PBEsol run on Li2RhGaO4 (space group P-3m1) finished: volume per atom = 11.2 Å³ per atom